Computed values

Task: estimate the optB86b-vdW on r²SCAN geometries result for vanadium diffusion via vacancies in cubic AlSc (Pm-3m) (replacing aluminum, with an aluminum-site vacancy as its partner) (remark: not checked against measurements; the whole cell distorts, so it may depend on the cell's size; an upper bound; activation energies built on it missed their lab check).
Answer: migration barrier (in all three dimensions) 2.61 eV and top of the highest hop in which the guest moves (above the lowest guest-vacancy pair) 1.87 eV

Task: estimate the PBEsol on r²SCAN geometries result for Re diffusing interstitially in orthorhombic titanium disilicide (Cmcm) (cell edges ordered a < c < b) (remark: not checked against measurements).
Answer: migration barrier (along [100]) 2.98 eV, migration barrier (within the (010) plane) 2.98 eV, upper bound on the migration barrier (in all three dimensions) 4.00 eV and solution energy at the highest saddle (against bulk Re) 6.01 eV

Task: estimate the RPBE on r²SCAN geometries result for Sb diffusion via vacancies in tetragonal N$_{2}$TaTi (I4$_{1}$/amd) (atomically ordered alloy, impurity substituting for nitrogen and paired with a vacant nitrogen site) (remark: not checked against measurements; activation energies built on it missed their lab check).
Answer: migration barrier (in all three dimensions) 2.50 eV and top of the highest hop in which the guest moves (above the lowest guest-vacancy pair) 1.46 eV

Q: What does PBEsol on r²SCAN geometries give for Pt diffusion via vacancies in cubic AlIr (Pm-3m) (replacing iridium, with an iridium-site vacancy as its partner) (remark: not checked against measurements; an upper bound; activation energies built on it missed their lab check)?
A: The migration barrier (in all three dimensions) is 4.72 eV and the top of the highest hop in which the guest moves (above the lowest guest-vacancy pair) is 3.64 eV.

Q: What does r2SCAN meta-GGA give for Re diffusion via vacancies in hexagonal titanium silicon carbide (P6$_{3}$/mmc) (replacing silicon, with a silicon-site vacancy as its partner) (remark: not checked against measurements; activation energies built on it missed their lab check)?
A: The migration barrier (within the (001) plane) is 1.12 eV and the top of the highest hop in which the guest moves (above the lowest guest-vacancy pair) is 1.12 eV.

Task: estimate the PBEsol on r²SCAN geometries result for Fe diffusing interstitially in tetragonal N$_{3}$Nb$_{4}$ (I4/mmm) (remark: not checked against measurements).
Answer: migration barrier (in all three dimensions) 3.14 eV and solution energy at the highest saddle (against bulk Fe) 6.08 eV

Task: estimate the r2SCAN meta-GGA result for Os migration by the vacancy mechanism in W (Im-3m) (on W's site, paired with a vacancy of W) (remark: not checked against measurements).
Answer: migration barrier (in all three dimensions) 1.77 eV, top of the highest hop in which the guest moves (above the lowest guest-vacancy pair) 1.66 eV and solute-vacancy binding energy (positive if they attract) 0.52 eV

Q: What does r2SCAN meta-GGA give for Ga diffusion via vacancies in hexagonal niobium nitride (P-6m2) (replacing niobium, with a niobium-site vacancy as its partner) (remark: not checked against measurements; activation energies built on it missed their lab check)?
A: The migration barrier (within the (001) plane) is 2.59 eV, the upper bound on the migration barrier (in all three dimensions) is 3.52 eV and the top of the highest hop in which the guest moves (above the lowest guest-vacancy pair) is 0.52 eV.